DFT results

formula	space group	case	functional	remark	result	experimental value
ilmenite NiTiO3	-	-	HSE06	-	E_form -2.53 eV per atom	formation enthalpy = -1202.4 kJ/mol, or -2.4924 eV/atom (298 K)
intermetallic Pd5Cu4Be9(110) surface	P4/mmm	-	r²SCAN	on the PdBe side of (110), next to Pd	r2SCAN activation energy for H2 dissociation from the gas phase 0.24 eV; r2SCAN TS energy for H2 dissociation relative to the gas-phase molecule and clean surface 0.24 eV	-
Nb17 S4 Se3	P4mm	-	r²SCAN+rVV10	-	E_form -0.56 eV per atom	-
Hf4 N4 Sb1 Te1(10-1) surface	P2/m	-	r²SCAN	-	work function φ 4.84 eV	-
Ca5Ag4Mg5F24	P21/c	-	r²SCAN	-	cell volume per atom 12.5 Å3/atom	-
MgCdS2 (magnesium cadmium sulfide)	P-4m2	-	G0W0 with spin-orbit coupling	-	calculated VBM–CBM gap 3.73 eV	-
Ag5 Bi1 Cs12 Li1 Se4 Ta5 Te20	F222	-	r²SCAN+rVV10	-	modulus of rigidity (G) 5 GPa; modulus of elasticity 14 GPa	-
CaSnF6 (calcium tin fluoride)	P-31c	-	rev-vdW-DF2	-	calculated VBM–CBM gap 5.44 eV	-
Ta4SiTe4	P4/m	-	r²SCAN+rVV10	-	calculated VBM–CBM gap 0.00 eV	-
Bi2O3 (bismuth oxide)	I2_13	-	r²SCAN	-	magnetization M 0.00 μB/atom	-
tetragonal Tm2Ge2O7	-	-	r²SCAN	-	modulus of rigidity (G) 69 GPa; modulus of elasticity 181 GPa	-
La2InAlO6 (lanthanum indium aluminum oxide)	P2_1/c	V_{O}×	HSE06	-	change in net magnetic moment per vacancy 0.00 μB	-
Pt3Ag	R-3m	-	r²SCAN	-	decomposition energy (negative if stable) 32 meV atom⁻¹	-
ScTi8O6	P2/c	-	r²SCAN	-	cell volume per atom 12.3 Å3/atom	-
Ba1 Ga1 S5 Sm1 Sr1	Ima2	-	r²SCAN	-	D_calc 4.64 g/cm³; decomposition energy (negative if stable) 36 meV atom⁻¹	-
LiMnSe2	P-3m1	-	r²SCAN	-	B0 49 GPa	-
Ag4 Gd1 Ir3 O32 S8	C2/m	-	r²SCAN	-	D_calc 5.12 g/cm³; decomposition energy (negative if stable) 20 meV atom⁻¹; cohesive energy per atom 4.42 eV per atom	-
MgHf2N3 (magnesium hafnium nitride)	C2/m	-	r²SCAN	-	magnetization M 0.00 μB/atom	-
Ba3 N1 Te1(013) surface	Imma	-	r²SCAN	-	γ_surf 0.36 J m-2	-
As1 Dy1 Te1	P4/nmm	-	r²SCAN	4f moments left out	magnetization M 0.00 μB/atom	-
InGa3S6 (indium gallium sulfide)	Pc	(010)-oriented surface	r²SCAN+rVV10	-	γ_surf 0.75 J m-2	-
SrB5C2N2H3	Cmc2_1	-	a calculation of effective masses (r²SCAN on HSE06's structure, without spin-orbit coupling)	or more	mh* along the heaviest direction 50 m_e	-
USc6C6	R-3	interstitial He	r²SCAN	-	Eb of one added He atom -1.12 eV; V(host + one He atom) − V(host) 3.9 Å3; change in the cell's net magnetic moment due to a single helium interstitial 0.00 μB	-
Sr4AlTi3O12 (strontium aluminum titanium oxide)	Im-3m	-	r²SCAN	-	cell volume per atom 11.7 Å3/atom	-